Computed values

According to r2SCAN+rVV10, Au(111) slab, initially bare, with Cl surface coverage of 20.6 atoms per square nanometre (0.87 nm² cell) (remark: a lower structure may exist; a rebuilt layer, which a real surface needn't reach; from a provisional projection) has a mean Cl-Au ICOHP (added Cl bonded to 2 Au, with at least one of those over 0.6 Å above it) of -1.84 eV and a mean Cl-Au bond order ICOBI (added Cl bonded to 2 Au, with at least one of those over 0.6 Å above it) of 0.29.